trigonal Mg2SeS (P3m1), 1/1 SL / PET-OMAD-S (machine-learned potential) / lattice thermal conductivity at 300 K, averaged over x, y and z: 11.42 W/m·K / lattice thermal conductivity perpendicular to the c axis at 300 K: 12.30 W/m·K / c-axis phonon thermal conductivity κph at T = 300 K: 9.656 W/m·K / direction-averaged lattice contribution to the thermal conductivity at 300 K with every element isotopically pure: 11.95 W/m·K
trigonal calcium magnesium aluminum carbide CaMg2Al6C6 (P-31m) / DFT (r2SCAN) / mh* (harmonic average over directions): 0.665 m_0 / highest Γ-point phonon frequency of the simulation cell: 739.8 cm-1 / ΔH_mix relative to MgAl2C2 (P-3m1) and CaAl2C2 (P-3m1): 20.75 meV per atom